Computed values

Compound	Symmetry	System	Method	Remark	Result	measured
Sn4S3Se3Te2	Pm	-	DFT (LDA)	-	density of states within about 0.4 eV of the Fermi level 0.227 states/eV per atom	-
Ag5Sn	R32, rhombohedral	-	rev-vdW-DF2	-	formation energy 0.02 eV per atom	-
Ti2FePt2CuAl2	P-4m2, tetragonal	neutral antisite Cu on the Fe sublattice, 32-atom simulation cell, with respect to the elemental phases	DFT (r2SCAN)	-	formation energy 0.00 eV	-
Sr2PtNiO6	R-3, rhombohedral	neutral antisite Pt on the Ni sublattice, 40-site supercell	DFT (LDA)	-	calculated gap between filled and empty levels 0.000 eV	-
V2CdCl6	C2/m, monoclinic	2D sheet, 1-layer	HISS	not the ground state	largest spin moment on one atom 2.666 μB	-
LiSbS2	R-3, rhombohedral	-	hybrid DFT (HSE06)	-	calculated widest gap near the Fermi level 1.870 eV; calculated gap between filled and empty levels 1.870 eV	-
NiCO5	P1, triclinic	2D sheet, 2-layer stack	rVV10	doubtful: the run may have ended in a false, metastable or unconverged electronic or spin state	magnetic moment 0.29 μB per atom	-
ZrCu6Ga6	C2/m	neutral Cu-on-Ga antisite (site 3 of 3), 26-atom cell	hybrid DFT (HSE06)	-	density of states within about 0.4 eV of the Fermi level 0.230 states/eV per atom	-
WMo2Cr	P4/mmm	(110) surface, 4.3 Å film	DFT (r2SCAN)	-	work function 4.56 eV	-
(100) ordered In0.5Ga0.5P0.5Sb0.5 surface	Pmm2, orthorhombic	6.3 Å slab	r²SCAN+rVV10	-	surface energy 0.66 J/m²	-
ordered Hf0.5Ti0.5O2	Pnc2, orthorhombic	neutral Hf vacancy, 24-site supercell	r²SCAN+SOC	-	calculated widest gap near the Fermi level 2.131 eV; calculated gap between filled and empty levels 0.000 eV	Hf0.5Ti0.5O2 (orthorhombic, Pbcn): optical gap 3.42 eV (film, as deposited, indirect allowed transition, XPS Hf:Ti 0.48:0.52, optical absorption)
scandium(III) selenide (Sc2Se3)	P2_1/m, monoclinic	-	PET-OMat-S (machine-learned potential)	-	shear modulus (Hill average) 21.82 GPa; Young's modulus (Hill average) 55.27 GPa; Poisson's ratio (Hill average) 0.267; longitudinal speed of sound in a polycrystal 3.982 km/s; transverse speed of sound in a polycrystal 2.246 km/s; elastic Debye temperature 254.1 K	-
Pd6AgBi	P4/mmm, tetragonal	neutral interstitial Bi, 32-site supercell	DFT (r2SCAN)	-	density of states within about 0.4 eV of the Fermi level 0.507 states/eV per atom	-
ThSi2-type YSi2	I41/amd	Ta substituting for Y, 1 in 10	PBEsol+U	-	density of states within about 0.4 eV of the Fermi level 0.431 states/eV per atom	-
(100) Ba6Mg2In surface	Fmmm, orthorhombic	9.1 Å slab	DFT-PBEsol	-	surface energy 0.41 J/m²	-
Mg2Ir5CuB2	P4/mbm, tetragonal	substitutional Pt impurity at the Ir site (4-fold site), 1 in every 20 substituted	DFT-PBEsol	-	substitution energy -0.20 eV	-
SrAuCuSi2	I-4m2	-	DFT (r2SCAN)	-	formation energy -0.45 eV per atom	-
rubidium ozonide (RbO3)	P2_1/c, monoclinic	(001) facet, 11.2 Å slab	hybrid DFT (HSE06)	-	calculated smallest direct gap 1.352 eV	-
VFe4AlSi2	R-3m, rhombohedral	-	PET-OMat-S (machine-learned potential)	-	formation energy -0.54 eV per atom	-
La2Au4ZnGa3	P-4m2, tetragonal	substitutional In impurity at the Ga site (5-fold site), 1 in every 12 substituted	PET-OMat-S (machine-learned potential)	-	substitution energy 0.39 eV	-
TiMoGe4	F222, orthorhombic	-	vdW-DF3-opt1	-	volume 15.4 Å³ per atom	-
ordered Ta0.4375Nb0.5625	Pm-3m, cubic	-	rev-vdW-DF2	-	density of states within about 0.4 eV of the Fermi level 1.409 states/eV per atom	-
SbP3	R3m, rhombohedral	-	HSE06+D3(BJ)	-	density of states within about 0.4 eV of the Fermi level 0.142 states/eV per atom	-
Cu12Al3Ge	Im-3m, cubic	-	DFT-PBEsol	-	formation energy -0.15 eV per atom	-
ordered Ta1.5Nb0.5Mn	-	(110)-cut slab, approx. thickness: 9 Å, orientation: {110} (parent cubic basis), substitution: Ti for outermost Mn	hybrid DFT (HSE06)	-	work function 4.98 eV	-
ordered PbZnSe1.6Te0.4	P1, triclinic	substitutional As impurity at the Se site (site 8 of 8), 1 in every 16 substituted	hybrid DFT (HSE06)	-	calculated widest gap near the Fermi level 1.105 eV; calculated gap between filled and empty levels 0.000 eV	-
ordered Ga0.375Al0.625P	Amm2, orthorhombic	substitutional Si impurity at the Ga site (site 2 of 2), 1 in every 6 substituted	DFT-PBEsol	doubtful	substitution energy 1.13 eV	-
AgCuIn2S4	I-42m, tetragonal	-	PET-OMat-S (machine-learned potential)	-	elastic constant C44 26.81 GPa; Poisson's ratio (Hill average) 0.354; longitudinal speed of sound in a polycrystal 4.241 km/s; transverse speed of sound in a polycrystal 2.018 km/s; elastic Debye temperature 236.5 K	-
(11-20) HgGaSbTe surface	R3m, rhombohedral	11.1 Å slab	hybrid DFT (HSE06)	-	ionization energy 5.15 eV	-
ordered Sr0.5Ca0.5CuAs	P-3m1, trigonal	-	DFT (LDA)	-	calculated gap between filled and empty levels 0.000 eV	-
TiFe3Al2	P4/mmm	neutral Al-on-Ti antisite, 24-atom cell	PBEsol+DMFT	-	largest lasting moment of a d shell in the paramagnet 0.736 μB; largest instantaneous moment of a d shell 1.786 μB	-
Hf5Co2Pt	Fmmm, orthorhombic	substitutional Pd impurity at the Pt site, 1 in every 4 substituted	DFT (r2SCAN)	-	density of states within about 0.4 eV of the Fermi level 0.976 states/eV per atom	-